| Formula | Symmetry | Case | Method | Remark | Result |
|---|---|---|---|---|---|
| CuCl (110) surface | - | reaction Cu* + PEt3(g) → Cu(PEt3)* at a top Cu atom (originally bonded to 3 Cl), 1.60 nm² cell | r2SCAN+rVV10 | not checked against measurements; the whole slab distorted, so it may not be the real surface | ligand uptake energy (negative = exothermic) -1.82 eV |
| wurtzite AlN | P63mc, No. 186 | Si-Zr pair (SiAl–ZrAl), in its lowest form at each charge | DD-r2SCAN | the pair may not be bound; not checked against measurements | relaxation volume (charge state +2, electron reservoir at the VBM) 5.4 Å^3; relaxation volume in charge state +2 with the Fermi level at the conduction band minimum 19.5 Å^3; change in formation energy per unit tensile biaxial strain in the (001) plane for charge state +2 with the Fermi level at the valence band maximum 22 meV/%; dE_f/dε for uniaxial stress ∥ [100] (ε > 0 in tension, q = +2, EF = E_VBM, min. over orientations) -10 meV/%; formation energy change per unit tensile strain under [100] uniaxial stress, highest value over orientations, q = +2, EF at the valence band maximum 18 meV/% |
| one B atom replacing C in the vicinity of the SiO2/4H-SiC(11-20) interface | - | 2.2 Å into the 4H-SiC from interface 1 | HSE | one site in one model; one charge is only metastable; includes a wider rearrangement of the stack; this method missed its lab check | Fermi level above the 4H-SiC VBM at which charge states +3 and +2 have equal formation energy -0.13 eV |
| reactant complex of the gas-phase protolysis MoH2(EtCp)2 + HI → MoH2(EtCp)I + EtCpH | - | singlet; EtCpH: 1-ethylcyclopentadiene | PW6B95-D3(BJ)//ωB97X-D3(BJ) | not checked against measurements | enthalpy change from the free reactants at 298 K -35.2 kJ mol⁻¹ |
| clean (101) facet of anatase-phase TiO2 | - | ordered monolayer of the thiol C6HF5S (R-SH → RS* + H*, R = pentafluorophenyl, H* on a surface anion), 2.07 molecules per nm², 2 per cell | rev-vdW-DF2 | not checked against measurements | ΔE_rxn per molecule (vs uncoated surface + gas, negative if favourable) -1.00 eV; ΔE_rxn per unit area (vs uncoated surface + gas, negative if exothermic) -2.1 eV/nm² |
| silanol-terminated SiO2(101) in the α-cristobalite structure, αOH = 4.9 OH/nm² (single silanols only) | - | reaction O-SiMe3* + Zr(NMe2)4 → O-Zr(NMe2)3* + SiMe3(NMe2) (inhibitor's displacement; following O-H* + SiMe3(NMe2) → O-SiMe3* + HNMe2; the grafted Si is bonded to one O of the surface), 1.63 nm² cell | r2SCAN+rVV10 | not checked against measurements; a barrierless path may exist; other bonds change too; the saddle may be that of another motion | reverse barrier from the adsorbed products 2.15 eV |
| diamond-cubic Ge | Fd-3m | P on Ge's site next to Sb on Ge's site, in its lowest form at each charge | HSE | - | lowest eigenvalue of the elastic dipole tensor in charge state 0 (positive for lattice expansion) 0.7 eV; middle principal value of the elastic dipole tensor Pij at q = 0 (positive = expands the crystal) 0.7 eV; largest principal value of the elastic dipole tensor in charge state 0 (positive for lattice expansion) 9.4 eV |
| 6-layer stack of WSe2 in AbA BcB CaC AbA BcB AbA stacking | - | sites lettered from the bottom, anions in capitals | optB86b-vdW | not checked against measurements | avg. ESP at layer 2 atoms minus avg. ESP at layer 1 atoms (bottom-up numbering) -41.0 mV; avg. ESP at layer 3 atoms minus avg. ESP at layer 2 atoms (bottom-up numbering) -50.6 mV; avg. ESP at layer 4 atoms minus avg. ESP at layer 3 atoms (bottom-up numbering) -50.5 mV; avg. ESP at layer 5 atoms minus avg. ESP at layer 4 atoms (bottom-up numbering) -48.8 mV; avg. ESP at layer 6 atoms minus avg. ESP at layer 5 atoms (bottom-up numbering) 39.1 mV |
| β-Si3N4(0001) with a NH2 coverage of 6.0 nm⁻² and a NH coverage of 6.0 nm⁻² | - | etch step (*N)2(*NH)Si(NH2) + HF(g) + H2O(g) → (*N)2SiF(NH2)···*NH2 + H2O(g) (HF adding across the Si-N back bond (to *NH), with H2O as the proton's relay), 1.50 nm² cell | rev-vdW-DF2//r2SCAN+rVV10 | not checked against measurements; a better way to the gas may need less | reaction energy of the product desorption step 0.66 eV |
| (111) face of bare aluminum | - | ordered monolayer of the amine C4H11N (R-NH2 → RNH2*, R = butyl), 3.63 molecules per nm², 1 per cell | BEEF-vdW on rev-vdW-DF2 geometries | not checked against measurements; a thicker slab binds a little more weakly | ΔE_rxn per molecule (vs uncoated surface + gas, negative if favourable) -0.70 eV |
| a perfect crystal of CsCl-type IrAl | - | pulled normal to (112) at 0 K with the lateral lattice held and no shear, in its smallest cell, which allows no slip, tension positive | r²SCAN | - | normal stress at 0% strain 0.1 GPa; normal stress at 3% strain 11.2 GPa; normal stress at 6% strain 18.9 GPa; normal stress at 9% strain 24.9 GPa; normal stress at 12% strain 29.0 GPa; normal stress at 15% strain 31.6 GPa |
| Si | Fd-3m, No. 227 | substitutional Cd on the Si site at the 90° Shockley partial dislocation, Burgers vector 1/6⟨112⟩, line along ⟨110⟩, glide plane (111), core structure: glide set, with the double-period reconstruction, one defect per 15.4 Å of line | HSE06 on r2SCAN geometries | the same calculation in r2SCAN missed its lab check | defect–dislocation binding energy at EF = EV + 0.09 eV, positive for attraction 1.10 eV; defect–dislocation binding energy at EF = EV + 0.97 eV, positive for attraction 0.98 eV |